polar Pca2₁ phase of Hf0.5Zr0.5O2 with 3.12 cat.% Si, zero stress, single Zr16Hf15SiO64 SQS, homogeneous polarization switching via Pbcm, O ions crossing the cation planes / DFT-PBEsol (remark: the same calculation in r2SCAN+rVV10 missed its lab check; real films switch at far lower fields) / intrinsic coercive field from the path's steepest slope (forward): 22.9 MV/cm / intrinsic coercive field from the path's steepest slope (backward): 18.8 MV/cm